crystal; space group; system; theory; remark; result
alpha-Al2O3; R-3c; interstitial Au, charge 0, spin 1/2, about C1 symmetry, nucleus: Al with 5 O at 1.79 to 1.95 Å, 2.28 Å from the atom with the most spin; DD-PBE0 on HSE06 geometries; this charge is never the stable one; "quadrupole coupling constant C_Q(²⁷Al) -9.17 MHz; integrated spin magnetization in the atom's Voronoi volume 0.060 electrons"
wurtzite aluminium nitride; -; silicon–germanium complex (Si_Al–Ge_Al), charge +1, spin 1/2, about Cs symmetry, nucleus: Al with 4 N at 1.88 to 1.90 Å, 3.16 Å from the atom with the most spin, mean of 2 alike; r2SCAN on HSE06 geometries; "this charge is never the stable one; the sign means little, as η is near 1"; quadrupole coupling constant C_Q(²⁷Al) -2.20 MHz